Computed values

* CsSn2VBr8 (P-1): r2SCAN+U+rVV10 band centre from the valence band top (filled shells, V 3d) -1.95 eV, electrons per atom (filled shells, Br 4p) 5.4, band centre from the valence band top (filled shells, Br 4p) -2.24 eV
* Mn4O7F (P1): r2SCAN+U site moments (F) 0.04 μB
* Y$_{5}$ScMg$_{6}$ (Cmmm, orthorhombic): r2SCAN nearest neighbours (Sc–Mg) 3.20 Å, nearest neighbours (Y–Mg) 3.23 Å
* CuAu$_{4}$ZnAl$_{2}$ (R$\bar{3}$m, rhombohedral): r2SCAN (remark: metallic, and in good metals electrons carry most of the heat) bulk over shear modulus 5.41, longitudinal sound speed 3.74 km/s, transverse sound speed 1.44 km/s, mean sound speed 1.63 km/s, Debye temperature 195 K, minimum lattice thermal conductivity 0.59 W/(m K)
* Rb$_{2}$AgF$_{4}$ (I4/mmm, tetragonal): r2SCAN formation energy -2.29 eV/atom
* NaCdScF$_{6}$ (P4$_{2}$nm, tetragonal): r2SCAN field gradient Vzz (Sc) 1.97 ×10²¹ V/m², field gradient's asymmetry (Sc) 0.72, quadrupole coupling size (Sc) 10.5 MHz, highest NQR line (Sc) 2.12 MHz
* Ba$_{2}$CoAgN (P4/mmm, tetragonal): r2SCAN formation energy -0.40 eV/atom
* B1 thallium monochloride: HSE06 theoretical least direct gap 3.02 eV, theoretical band gap with spin-orbit coupling 2.81 eV, theoretical least direct gap with spin-orbit coupling 2.81 eV [measured: TlCl (Pm-3m): smallest direct gap = 3.42 eV; TlCl (cubic, Pm-3m): band gap = 3.2 eV]